Simulation summary

r2SCAN meta-GGA run on AuCoO2 (R-3m, No. 166) finished: lattice parameter along the a axis = 2.883 Å, unit-cell parameter c = 18.25 Å, density ρ = 10.91 g/cm^3, mean nearest-neighbour (NN) spacing = 1.960 Å, average bond length from Co to its 6 closest atoms = 1.915 Å
PET-MAD-S 1.6 (machine-learned potential) run on Zr3Ge3N8 (R-3m, No. 166) finished: min. optical phonon freq. at Γ (imag. as negative) = 117.5 cm⁻¹, lattice thermal conductivity at 300 K, averaged over x, y and z = 7.235 W/(m K), lattice contribution to the thermal conductivity normal to the c axis at 300 K = 5.716 W/(m K), c-axis κ_lat at 300 K = 10.27 W/(m K), orientation-averaged phonon thermal conductivity at 300 K for isotopically pure material = 7.308 W/(m K)
optB88-vdW run on NiSn (P63/mmc, No. 194) finished: min. optical phonon freq. at Γ (imag. as negative) = 132.9 cm⁻¹
DFT (PBEsol) run on VPd5Zn (P4/mmm, No. 123) finished: electronic DOS in a window of about ±0.2 eV centered on the Fermi energy = 0.454 states/eV per atom, G_VRH = 72.37 GPa, VRH Young's modulus = 190.4 GPa, elastic stiffness coefficient c11 = 260.8 GPa, elastic stiffness coefficient c12 = 122.1 GPa, elastic stiffness coefficient c13 = 148.5 GPa